MoW3S8 (space group Imm2), -4.5% uniaxial strain along [100], other dimensions held by PBE+D3(BJ) → mean distance to the nearest neighbour 2.381 Å, shortest distance from W to its first shell of neighbours 2.382 Å, longest distance from W to its first shell of neighbours 2.412 Å
ZrPdSe4 (space group P2/m), on the lattice of ZrPdTe4 by rev-vdW-DF2 → mean distance to the nearest neighbour 2.629 Å, mean distance from the Se site to its 3 nearest neighbours 2.678 Å